Calculated properties

1. W-site Si paired with a neighbouring Se vacancy in free-standing ML 2H-WSe2: r2SCAN+rVV10 (remark: such values missed their lab check) ε(0/+) − Ev 0.08 eV, Ec − ε(0/+) 1.63 eV, ε(+1/0) vs. vacuum -5.27 eV, ε(-/0) − Ev 1.01 eV, Ec − ε(-/0) 0.69 eV, ε(0/-1) vs. vacuum -4.33 eV
2. two N atoms substituting for neighbouring Te atoms in the same atomic plane of free-standing monolayer 2H-MoTe2: rev-vdW-DF2 (remark: such values missed their lab check) ε(0/+) − Ev -0.20 eV, Ec − ε(0/+) 1.31 eV, ε(+1/0) vs. vacuum -5.28 eV, ε(-/0) − Ev 0.77 eV, Ec − ε(-/0) 0.34 eV, ε(0/-1) vs. vacuum -4.31 eV
3. B1 lead sulphide, hydrogen-for-sulfur substitution (HS): HSE06 + a hydrogenic model with r2SCAN's band mass (remark: spin-orbit coupling matters here, and is left out; this method missed its lab check) ε(0/+) − Ev 0.80 eV, Ec − ε(0/+) 0.00 eV
4. α-gallia (R-3c), interstitial manganese (Mn(i)): DD-RSH-CAM (remark: a lower state may be missing; less sure for a partly filled d or f shell; the host's gap may be too wide; this method missed its lab check) ε(3+/4+) − Ev 1.88 eV, Ec − ε(3+/4+) 4.01 eV, ε(2+/3+) − Ev 3.10 eV, Ec − ε(2+/3+) 2.79 eV, ε(+/2+) − Ev 5.54 eV, Ec − ε(+/2+) 0.35 eV
5. baddeleyite-type hafnium dioxide, silicon-silicon pair (SiHf–SiHf), in its lowest form at each charge: HSE06 hybrid DFT (remark: not checked against measurements) ε(2-/0) − Ev 4.83 eV, pressure coefficient of ε(0/-2) − EV 25 meV/GPa, ∂(E_CBM − ε(0/-2))/∂P -25 meV/GPa
6. hafnium zirconate (HfZrO4) (Pc), germanium-for-hafnium substitution (GeHf), net spin 0 μB at charge 0 and 1 μB at charge -1: HISS (remark: one charge is never the lowest (negative U); this method missed its lab check) ε(-/0) − Ev 4.85 eV, Ec − ε(-/0) 1.65 eV
7. corundum (aluminium oxide), interstitial tungsten (W(i)), net spin 0 μB at charge +4 and 1 μB at charge +3: HISS (remark: the same atoms are lower as another defect; one charge is never the lowest (negative U); the spin is unsure; a lower electronic state was found; it has rearranged away from the named sites; this method missed its lab check) ε(3+/4+) − Ev 3.61 eV, Ec − ε(3+/4+) 5.84 eV
8. MgZnO2 (Pmc21), H on O's site, an ordered alloy, on the 2a site with 2 Mg + 2 Zn neighbours at a mean 1.98 Å: r2SCAN with HSE06 band edges + a hydrogenic model with r2SCAN's band mass (remark: the host's gap may be too narrow; this method missed its lab check) ε(0/+) − Ev 3.78 eV, Ec − ε(0/+) 0.08 eV
9. silicon carbodiimide nitride (Si2CN4) (Aea2), interstitial ruthenium (Ru(i)): G0W0@r2SCAN + r2SCAN relaxation energies (remark: a lower state may be missing; less sure for a partly filled d or f shell; the host's gap may be too narrow; not converged with the cell's size; not checked against measurements) ε(0/+) − Ev 3.04 eV, ε(2-/0) − Ev 4.45 eV
10. α-quartz GeO2 (P3121), Rh on Ge's site: DD-RSH-CAM (remark: not converged with the cell's size; less sure for a partly filled d or f shell; the carriers may be the host's own; a charge may not be stable; the host's gap may be too wide) ε(+/4+) − Ev 2.66 eV, Ec − ε(+/4+) 5.72 eV
11. dysprosium(III) oxide (Dy2O3) (Ia-3), interstitial molybdenum (Mo(i)): r2SCAN with HSE06 band edges (remark: a lower state may be missing; less sure for a partly filled d or f shell; an unsure finite-size correction; a charge may not be stable; the host's gap may be too narrow) ε(2+/3+) − Ev 2.92 eV, Ec − ε(2+/3+) 2.54 eV
12. OH on S's site in free-standing monolayer MoSSe (Janus 2H): r2SCAN+rVV10 with spin–orbit coupling (remark: such values missed their lab check) ε(0/+) − Ev 1.12 eV, Ec − ε(0/+) 0.48 eV, ε(+1/0) vs. vacuum -4.69 eV